crystal & space group & theory & absorption of a small sphere in water (400 to 700 nm) [μm²/μm³] & absorption of a small sphere in water (700 to 1350 nm) [μm²/μm³] \\
\hline
strontium pernitride (SrN$_2$) & I4/mmm & DFT-r2SCAN & 50 & 4.8 \\
intermetallic BaPd$_5$Ag$_7$ & Imm2 & DFT-r2SCAN & 24 & 6.1 \\